Simulation summary

crystal, system, functional, remark, result
fluorinated wurtzite-phase ZnO(10-10) carrying 11.9 F/nm², "O atom (in C5HF6O2; bonded to C, and to 2 Zn of the surface) of reacted hexafluoroacetylacetone (enol) (split into C5HF6O2 (on Zn) and H (on O)), areal coverage of 0.75 per square nanometer", r2SCAN+rVV10, "the surface is metastable, as it has a lower form; other products may be lower", bonded O–C distance 1.27 Å; shortest O–Zn_surf bond distance 2.10 Å; d_max(O–Zn) to the surface 2.19 Å; z coordinate relative to the highest non-hydrogen atom of the slab without adsorbate -0.6 Å
clean Al(111), "O atom (in C6O5W; bonded to C; one of 5 alike) of reacted W(CO)6 (split into C6O5W (on Al) and O (on Al)), areal coverage of 0.91 per square nanometer", r2SCAN+rVV10, other products may be lower, bonded O–C distance 1.15 Å; z coordinate relative to the highest non-hydrogen atom of the slab without adsorbate 3.4 Å
"hydroxylated α-cristobalite SiO2(101) (single silanols, 4.9 OH/nm²)", "O atom (in C8H24GeO2SbSi2; bonded to C and Ge; accepting an H bond from O; one of 2 alike) of the adsorbed product of the step O-Ge(OMe)3* + Sb(SiMe3)3 → O-Ge(OMe)2(Sb(SiMe3)2)* + SiMe3(OMe) (earlier: Ge(OMe)4 binds at O-H and loses OMe as MeOH), areal coverage of 0.61 per square nanometer", r2SCAN+rVV10, the product may have lower forms, bonded O–C distance 1.43 Å; bonded O–Ge distance 1.80 Å; hydrogen-bond distance to the H of the donor O–H group 1.79 Å; z coordinate relative to the highest non-hydrogen atom of the slab without adsorbate 1.2 Å
fluorinated m-HfO2(-111) slab with 18.3 F atoms per nm² of surface, "O atom (bonded to C, and to Hf of the surface) of intact adsorbed acetone, areal coverage of 0.76 per square nanometer", r2SCAN+rVV10, "the surface is metastable, as it has a lower form; a bond of the surface opens", bonded O–C distance 1.24 Å; r(O_ads–Hf_surf) 2.17 Å; z coordinate relative to the highest non-hydrogen atom of the slab without adsorbate 0.0 Å
bare Mo(110), "O atom (bonded to C and Ti, and to Mo of the surface; one of 2 alike) of intact adsorbed Ti(OiPr)4, coverage 0.65 per nm²", r2SCAN+rVV10, -, bonded O–C distance 1.43 Å; bonded O–Ti distance 1.93 Å; r(O_ads–Mo_surf) 2.14 Å; z coordinate relative to the highest non-hydrogen atom of the slab without adsorbate 2.3 Å
"bare θ-TaN(0001), ending in Ta", "O atom (in C6MoO6; bonded to C; one of 2 alike) of reacted Mo(CO)6 (split into C5MoO5 (on Ta) and CO (on Ta)), areal coverage of 1.12 per square nanometer", r2SCAN+rVV10, "the surface is metastable, as it has a lower form; other products may be lower", bonded O–C distance 1.14 Å; z coordinate relative to the highest non-hydrogen atom of the slab without adsorbate 4.3 Å
4H-silicon carbide, "Mg-for-Si substitution neighboring O at an interstitial site, 4H structure, net charge +1, Cs-symmetric geometry", HSE06 at r2SCAN's lattice, -, bond length r(O–C) in the defect centre 1.302 Å
clean Ti(0001), "O atom (in C4MoO4; bonded to C, and to 3 Ti of the surface; one of 3 alike) of reacted Mo(CO)6 (split into C4MoO4 (on Ti), C (on Ti), O (on Ti) and CO (on Ti)), areal coverage of 0.84 per square nanometer", r2SCAN+rVV10, other products may be lower, bonded O–C distance 1.41 Å; shortest O–Ti_surf bond distance 2.00 Å; d_max(O–Ti) to the surface 2.20 Å; z coordinate relative to the highest non-hydrogen atom of the slab without adsorbate 1.2 Å